We ran rVV10 on PbBiF7 (P-1) and found that its calculated band gap is 1.1 eV.

When Ag3P11 (Cm) (biaxially strained by +2% in the (100) plane, cell otherwise fixed) is calculated with GLLB-SC, the calculated band gap is 1.6 eV.